formula, space group, case, method, remark, result
rubidium gold sulfide (RbAuS2), P4/mbm, -, DFT (PBEsol), -, mean atomic volume 26.0 Å^3/atom
Al3As3In4P4, P1, "neutral phosphorus antisite on the aluminum site (next to 4 P), 28-atom cell, μ_i = μ_i(pure element)", DFT (PBEsol), -, formation enthalpy 2.73 eV
Ge6SSeTe4, P1, -, r2SCAN meta-GGA, -, calculated largest energy gap near the Fermi level 0.455 eV; calculated energy of the lowest unoccupied state relative to the highest occupied state 0.455 eV
P-AlCTi3, -, "titanium-site germanium, site fraction 1/24", MVS, -, density of electronic states g(E) within roughly 0.4 eV on either side of the Fermi level 0.619 states/eV per atom
rhodium platinum boride (RhPt2B), Pmmn, "neutral platinum antisite on the rhodium site, 32-atom cell, μ_i = μ_i(pure element)", r²SCAN+SOC, doubtful: it includes the strain energy of another functional's geometry, formation enthalpy 0.14 eV
Sr-Au-Zn-Sn compound SrAu2ZnSn, I-4m2, "(100) surface plane, slab thickness = 6.6 Å", r2SCAN meta-GGA, -, mean distance to the closest neighbouring atom 2.786 Å; slab thickness d between the centres of the outermost atoms 5.092 Å; shortest interatomic distance 2.581 Å
Zr-V-Mo-Ir compound Zr2V2MoIr, Cmcm, -, PET-OMAD-S (machine-learned potential), -, shear sound speed (polycrystalline) 2.217 km s⁻¹; Debye temperature (elastic) 293.1 K
scandium niobium iron germanide (ScNbFeGe2), C2/m, -, PBEsol+DMFT, -, largest long-lived d-shell local moment in the paramagnetic state 0.402 μB; max. d-shell μ_inst 1.796 μB; quasiparticle mass enhancement 1.262
SbSe2, C2/m, "ultrathin sheet, 2-layer-thick film", rVV10, -, cleavage energy E_cl 0.50 J/m^2
Sr6MgAg, I4/mmm, "(100) surface, 5.7 Å film", DFT (PBEsol), doubtful, density of electronic states g(E) within roughly 0.2 eV on either side of the Fermi level 1.150 states/eV per atom
Ga4NAs3, Amm2, "neutral Ga interstitial, 32-atom cell, from the pure elements", DFT (PBEsol), -, formation enthalpy 0.16 eV
Fe4Pd4Ni, I4/mmm, "(001) surface, 3.6 Å film", HISS, -, largest local magnetic moment (spin contribution) 3.496 μB
SSe7Ta2W2, Pm, -, r²SCAN+rVV10, -, length of lattice vector a 5.829 Å; lattice parameter b 3.364 Å; c-axis lattice parameter 12.90 Å
Sr-In-Ga compound SrIn6Ga2, P4/mmm, "neutral carbon in an interstitial position, 36-atom cell, μ_i = μ_i(pure element)", r2SCAN meta-GGA, doubtful, formation enthalpy 2.53 eV
La2Nb2O5S2, I4/mmm, "neutral Nb vacancy, 33-atom cell, from the pure elements", r²SCAN+SOC, doubtful: it includes the strain energy of another functional's geometry, formation enthalpy 0.77 eV
tin fluoride (SnF3), C2/c, -, HSE06 hybrid DFT, -, calculated largest energy gap near the Fermi level 4.802 eV; calculated energy of the lowest unoccupied state relative to the highest occupied state 4.802 eV